Simulation summary

According to GW (G0W0 from PBE), LaPtSb (space group F-43m) has a calculated band gap E$_g$ of 0.8 eV. Experiment gives LiInTe2 (tetragonal, I-42d) a band gap of 1.5 eV (direct). According to HSE06, LiInTe2 (space group P-3m1) has a calculated band gap E$_g$ of 0.8 eV.